Calculated properties

orthorhombic Hg3Se2Te3Zn2 in #44
functional: Stillinger-Weber (force field)
bulk modulus: 49 GPa

tetragonal ordered Mg0.5Cd0.5Se in #115
functional: r2SCAN
bulk modulus: 51 GPa